Calculations on tetragonal ScGaAlN3 (space group I4mm, tetragonal) with TASK yield a directionally averaged hole effective mass (harmonic mean) of 0.385 m₀.
With DFT (PBEsol), we obtain for rhombohedral Ca2AuO2I (space group R-3m, rhombohedral) a directionally averaged hole effective mass (harmonic mean) of 0.536 m₀, a G_Hill of 23.05 GPa, a VRH-averaged elastic modulus E of 61.10 GPa, an elastic stiffness c11 of 98.33 GPa and an elastic stiffness c12 of 46.22 GPa.
With r2SCAN+D3(BJ)-ATM, we obtain for monoclinic GaAlS3 (space group Cc, monoclinic) a directionally averaged hole effective mass (harmonic mean) of 1.353 m₀.
With DFT (PBEsol), we obtain for CsCu3SSe (space group P3m1) a directionally averaged hole effective mass (harmonic mean) of 0.573 m₀, a G_Hill of 9.68 GPa, a VRH-averaged elastic modulus E of 24.82 GPa, an elastic stiffness c11 of 38.26 GPa and an elastic stiffness c12 of 12.14 GPa.
Calculations on rhombohedral Ca4As2ClI (space group R-3m, rhombohedral) with DFT (PBEsol) yield a directionally averaged hole effective mass (harmonic mean) of 0.556 m₀, a G_Hill of 20.59 GPa, a VRH-averaged elastic modulus E of 51.55 GPa, an elastic stiffness c11 of 70.32 GPa and an elastic stiffness c12 of 23.43 GPa.
Calculations on tetragonal K2HgSiS4 (space group I-42m, tetragonal) with DFT (PBEsol) yield a directionally averaged hole effective mass (harmonic mean) of 1.493 m₀.
Calculations on Li2TlBiI4Br2 (space group P1) with DFT (PBEsol) yield a directionally averaged hole effective mass (harmonic mean) of 0.623 m₀, a G_Hill of 6.91 GPa, a VRH-averaged elastic modulus E of 17.50 GPa, a VRH Poisson's ratio of 0.267 and an aggregate compressional wave velocity V_P of 2.081 km s⁻¹.
With r2SCAN+D3(BJ)+SOC, we obtain for CdHgZn2Se4 (space group P3m1) a directionally averaged hole effective mass (harmonic mean) of 0.185 m₀.
Calculations on tetragonal Sr3In2O5Se (space group P4/mmm, tetragonal) with DFT (PBEsol) (remark: doubtful) yield a directionally averaged hole effective mass (harmonic mean) of 1.095 m₀.
Calculations on orthorhombic CaSeO4 (space group Pmn21, orthorhombic) with DFT (r2SCAN) yield a directionally averaged hole effective mass (harmonic mean) of 2.634 m₀.
Calculations on tetragonal Zn5S2Te3 (space group I-4m2, tetragonal) with DFT (LDA) yield a directionally averaged hole effective mass (harmonic mean) of 0.231 m₀.
Calculations on tetragonal Fr2CsBiH2F4 (space group I4/mmm, tetragonal) with SCAN+rVV10 yield a directionally averaged hole effective mass (harmonic mean) of 0.604 m₀.